{"compound": "Cs2PO3F", "space_group": "Pnma", "method": "r²SCAN", "vibrational free energy (50 K) [meV/atom]": 62, "vibrational free energy (100 K) [meV/atom]": 57, "vibrational free energy (200 K) [meV/atom]": 36, "vibrational free energy (298 K) [meV/atom]": 6, "vibrational free energy (600 K) [meV/atom]": -119, "vibrational free energy (1000 K) [meV/atom]": -340}
{"compound": "La2MnVO6", "space_group": "P21/c", "method": "r2SCAN+U", "vibrational free energy (50 K) [meV/atom]": 55, "vibrational free energy (100 K) [meV/atom]": 53, "vibrational free energy (200 K) [meV/atom]": 42, "vibrational free energy (298 K) [meV/atom]": 22, "vibrational free energy (600 K) [meV/atom]": -76, "vibrational free energy (1000 K) [meV/atom]": -263}
{"compound": "orthorhombic ordered TlTe0.5S1.5", "space_group": "Pnma", "method": "r2SCAN+rVV10", "vibrational free energy (50 K) [meV/atom]": 22, "vibrational free energy (100 K) [meV/atom]": 13, "vibrational free energy (200 K) [meV/atom]": -17, "vibrational free energy (298 K) [meV/atom]": -59, "vibrational free energy (600 K) [meV/atom]": -230, "vibrational free energy (1000 K) [meV/atom]": -517}
{"compound": "monoclinic BiAsO3", "space_group": "P2_1/c", "method": "r2SCAN+rVV10", "vibrational free energy (50 K) [meV/atom]": 58, "vibrational free energy (100 K) [meV/atom]": 55, "vibrational free energy (200 K) [meV/atom]": 41, "vibrational free energy (298 K) [meV/atom]": 19, "vibrational free energy (600 K) [meV/atom]": -86, "vibrational free energy (1000 K) [meV/atom]": -282}
{"compound": "monoclinic Ca6SeS5", "space_group": "C2/m", "method": "r²SCAN", "vibrational free energy (50 K) [meV/atom]": 36, "vibrational free energy (100 K) [meV/atom]": 33, "vibrational free energy (200 K) [meV/atom]": 18, "vibrational free energy (298 K) [meV/atom]": -7, "vibrational free energy (600 K) [meV/atom]": -127, "vibrational free energy (1000 K) [meV/atom]": -345}
{"compound": "Sr6CdSn(BO3)6", "space_group": "R-3", "method": "r²SCAN", "vibrational free energy (50 K) [meV/atom]": 87, "vibrational free energy (100 K) [meV/atom]": 85, "vibrational free energy (200 K) [meV/atom]": 75, "vibrational free energy (298 K) [meV/atom]": 59, "vibrational free energy (600 K) [meV/atom]": -25, "vibrational free energy (1000 K) [meV/atom]": -187}
{"compound": "TiS3", "space_group": "P21/m", "method": "r2SCAN+rVV10", "vibrational free energy (50 K) [meV/atom]": 48, "vibrational free energy (100 K) [meV/atom]": 46, "vibrational free energy (200 K) [meV/atom]": 34, "vibrational free energy (298 K) [meV/atom]": 13, "vibrational free energy (600 K) [meV/atom]": -92, "vibrational free energy (1000 K) [meV/atom]": -288}
{"compound": "monoclinic Sr3Pd2O6 (strontium palladium oxide)", "space_group": "C2/c", "method": "r²SCAN", "vibrational free energy (50 K) [meV/atom]": 56, "vibrational free energy (100 K) [meV/atom]": 54, "vibrational free energy (200 K) [meV/atom]": 43, "vibrational free energy (298 K) [meV/atom]": 23, "vibrational free energy (600 K) [meV/atom]": -75, "vibrational free energy (1000 K) [meV/atom]": -261}